First-principles data

HSE06 on r2SCAN geometries predicts that an In atom (bonded to 6 O; 3.49 Å from the defect) at an O vacancy holding two H (charge 0; as two H on metals; the missing O was bonded to 1 In, 2 Ga and 1 Zn; nearest metals Ga at 2.0 Å, Ga at 2.2 Å, In at 2.3 Å, Zn at 2.8 Å and Ga at 3.4 Å) in a-InGaZnO (In:Ga:Zn = 2:3:1) (remark: such values missed their lab check, which had only other elements; a learned potential made the glass) has a ¹¹⁵In C_Q of -266 MHz.

G0W0@ωB97X-D3(BJ)//ωB97X-D3(BJ) predicts that gaseous AlCl(OH) (name: chloro(hydroxo)aluminium) (remark: not checked against measurements) has an IE of occupied level 1, numbered from the top with degenerate levels merged of 8.8 eV, an IE of occupied level 2, numbered from the top with degenerate levels merged of 12.1 eV, an IE of occupied level 3, numbered from the top with degenerate levels merged of 12.1 eV, an IE of occupied level 4, numbered from the top with degenerate levels merged of 12.7 eV, an IE of occupied level 5, numbered from the top with degenerate levels merged of 13.0 eV and an IE of occupied level 6, numbered from the top with degenerate levels merged of 13.4 eV.

LC-ωPBE-D3(BJ)/SMD//B3LYP-D4 gives Si–C bond cleavage by aqueous F⁻ in the low-k organosilicate cluster model Si(OH)3-CH3 (2 further explicit waters, etchant at 1 mol/L, associative path) (remark: this method missed its lab check) a Gibbs energy change ΔG for forming the prereaction complex from the separated reactants at 25 °C of 5.4 kJ mol⁻¹, a Gibbs energy of activation Δ‡G for TS1 measured from the isolated reactants (formation of the Si-F bond, 25 °C) of 52.8 kJ mol⁻¹, a Gibbs energy of the addition intermediate at 25 °C measured from the isolated reactants of 38.8 kJ mol⁻¹, a relative free energy of TS2 at 25 °C (Si-C cleavage and H transfer, separated reactants taken as zero) of 159.2 kJ mol⁻¹ and a Gibbs free energy change from the separated reactants to the product complex at 25 °C of -54.9 kJ mol⁻¹.

LAK on r2SCAN geometries gives Cl_O-doped rutile-type GeO2 (P42/mnm) at 3.12% O-site occupancy (2.2×10^21 cm^-3) (periodic array of neutral dopants, at the undoped r2SCAN lattice, no spin-orbit coupling) (remark: the same calculation in HSE06 missed its lab check) a calculated host band gap change from the same number of free electrons alone (jellium countercharge, no dopant atoms) of 0.006 eV, an increase in the optical gap ΔEg,opt (undoped host, equal electron density in jellium) of 1.858 eV, an optical mass of the pristine host at the same free-electron density with compensating jellium of 0.551 m₀ and an unscreened ωp of the jellium-compensated pristine host at equal electron concentration of 2.37 eV.

optB88-vdW//rev-vdW-DF2 predicts that the reaction Al(CH3O)Cl* → AlCl* + CH3O* on Al-terminated D023-ZrAl3(110) (remark: the same calculation in rev-vdW-DF2 missed its lab check) has a forward barrier Ea,fwd, referenced to the adsorbed reactant of 0.69 eV.

rev-vdW-DF2 with HSE06 band edges gives the point defect H(Te) in BiSbTe3 [P2/m] (an ordered alloy, on the 2n site with 1 Sb + 2 Bi neighbours at a mean 3.04 Å, with the pure elements as reservoirs) (remark: an unsure finite-size correction; a lower state may be missing; not checked against measurements) an energy of defect formation with the Fermi level at the gap centre of 1.68 eV and a favoured charge state with the Fermi energy at the middle of the band gap of 1 e.

LC-ωPBE-D3(BJ)/SMD//B3LYP-D4 gives W–N bond cleavage in WO2(OH)-NHWO2OH (a cluster model of an oxidized tungsten nitride surface) by HF in aqueous solution (3 further explicit waters, etchant at 1 mol/L, a path on which the metal first binds the new group) (remark: this method missed its lab check; includes the metal's uptake of water; the metal may hold too few waters; forms with a further bridge, which can be much lower, were left out) a Gibbs energy change ΔG for forming the prereaction complex from the separated reactants at 25 °C of -39.8 kJ mol⁻¹, a Gibbs energy of activation Δ‡G for TS1 measured from the isolated reactants (formation of the W-F bond, 25 °C) of -28.7 kJ mol⁻¹, a ΔG of the intermediate vs. separated reactants (bond intact, new ligand other than H2O on the metal, 25 °C) of -31.5 kJ mol⁻¹ and a Gibbs free energy change from the separated reactants to the product complex at 25 °C of -123.7 kJ mol⁻¹.

RPBE//r2SCAN+rVV10 predicts that the ligand transfer F* + SiHCl(CH3)2 → H* + SiFCl(CH3)2, which hands H to a top Si atom (originally bonded to 3 O and 1 F) on amorphous SiO2 with 4.1×10¹⁴ F atoms/cm² (1.45 nm² cell) (remark: r2SCAN+rVV10 missed its lab check on barriers; one patch of a glass that a learned potential made; the surface is metastable, as it has a lower form) has a forward activation barrier starting from the adsorbed reactant of 1.65 eV, a transition-state energy vs. reactants at infinite separation of 1.95 eV, a backward barrier from the adsorbed product state of 1.37 eV and a max_(i<j) (Ej − Ei) along the reaction path, including desorption of 1.95 eV.